DFT results

compound; space group; case; functional; lowest optical phonon at the zone centre (negative if imaginary) [cm⁻¹]
AgCuO; #67; under uniaxial strain of +2% in the [001] direction; DFT-PBEsol; 34.08
CdZnSSe; P3m1; +1% biaxial strain in the (0001) plane; Stillinger-Weber (force field); 93.31
ordered Si0.5Ge0.5; #160; biaxially strained by +0.8% in the (0001) plane; PET-MAD-S 1.6 (machine-learned potential); 100.7
CuPt-type In0.5Ga0.5As; -; -; CHGNet 0.3.0 (machine-learned potential); 33.26